Simulation summary

r2SCAN run on Zr2Ge3 in Pmmn, (001) surface finished: surface energy = 1.3 J/m2
r2SCAN+rVV10 run on W2Re3O2N8H5 in Cm, (401) surface (remark: may be polar) finished: surface energy = 1.9 J/m2